Simulation summary

crystal & space group & functional & remark & result \\
\hline
BaMg3(P2O7)2 & P21/c & r2SCAN shifted to the HSE06 gap & - & n(0) 1.62; ε_∞ 2.61; index of refraction at 589 nm 1.63; long-wavelength birefringence 0.016; birefringence at 589 nm 0.017; Abbe no. 85 \\
Sc3Ru4Si & P4/mmm, no. 123 & r²SCAN & metallic, and in good metals electrons carry most of the heat & Pugh ratio (K/G) 2.65; longitudinal acoustic velocity 5.80 km/s; transverse acoustic velocity 2.91 km/s; mean sound speed 3.26 km/s; characteristic Debye temperature Θ 392 K; minimum lattice thermal conductivity 1.1 W m⁻¹ K⁻¹ \\
ThSnI6 & P-31c & r2SCAN+rVV10 & - & band gap pressure coefficient -147 meV/GPa; calculated volumetric deformation potential of the energy gap 2.78 eV; calculated derivative of the smallest direct gap with respect to ln V 2.58 eV; hydrostatic bulk modulus 19.0 GPa \\
TlMn(PO4)2 & R-3, no. 148 & r2SCAN+U & - & μ_Tl -0.08 μ_B; μ_Mn 2.59 μ_B \\